B3LYP-D4/C-PCM run on the second transition state in the aqueous cleavage of the In-O bond of In(OH)2(H2O)-OZn(OH)(H2O)2 (a cluster model of an oxide of In, Ga, Zn or Sn, such as IGZO or ITO) by H3PO4, 3 further explicit waters, etchant at 1 mol/L, a path on which the metal first binds the new group; at this point: H transfer finished: In–O distance to the leaving group = 2.280 Å, imaginary frequency magnitude = 613 cm⁻¹
one-shot HSE06 on r²SCAN+rVV10 orbitals and geometries run on free-standing ZrO2 slab (parent phase: monoclinic P21/c, orientation: (111), cation layers: 5), bare slab subjected to a biaxial strain of -3% (remark: this method missed its lab check; the k-mesh can miss a band edge) finished: ionization energy (IE) from the bulk VBM to the mean vacuum level of the two faces = 8.29 eV